First-principles data

* Cd3BeTe4 (P-43m): r2SCAN+rVV10 density 5.71 g/cm³, energy above competing phases 30 meV/atom, cohesive energy 2.71 eV/atom
* CaIrSn2 (Cmcm): rev-vdW-DF2 density 8.77 g/cm³, energy above competing phases -42 meV/atom, states at Fermi level 0.39 per eV per atom
* V3NbO10 (P-4m2): r2SCAN+rVV10 density 3.75 g/cm³, energy above competing phases 98 meV/atom, cohesive energy 6.10 eV/atom
* Hf3NiS6 (C2/m): r²SCAN density 6.09 g/cm³, energy above competing phases 45 meV/atom, cohesive energy 5.73 eV/atom
* Mo2BaK2O8 (R-3m): r²SCAN density 4.00 g/cm³, cohesive energy 5.41 eV/atom
* Ni4FeY (Cmmm): r²SCAN density 7.72 g/cm³, energy above competing phases -12 meV/atom, cohesive energy 4.84 eV/atom, states at Fermi level 0.49 per eV per atom
* molybdenum monoarsenide (MoAs) (P-6m2): r²SCAN density 8.79 g/cm³, cohesive energy 4.52 eV/atom, states at Fermi level 0.416 per eV per atom
* Mg2Hg8SeS9 (P-4): r2SCAN+rVV10 density 6.65 g/cm³, energy above competing phases 52 meV/atom, cohesive energy 2.48 eV/atom
* Sn3Br4F8 (P21/c): rev-vdW-DF2 density 3.85 g/cm³, energy above competing phases 9 meV/atom
* BeTi35Hf12 (Amm2): r²SCAN density 7.19 g/cm³, energy above competing phases 58 meV/atom, cohesive energy 5.05 eV/atom, states at Fermi level 0.88 per eV per atom
* Ti2BC (Cmcm): r²SCAN density 4.68 g/cm³, energy above competing phases 34 meV/atom, cohesive energy 6.73 eV/atom, states at Fermi level 0.36 per eV per atom
* Ti3Nb2WO14 (P21/m): r2SCAN+rVV10 density 4.97 g/cm³, energy above competing phases 37 meV/atom, cohesive energy 6.81 eV/atom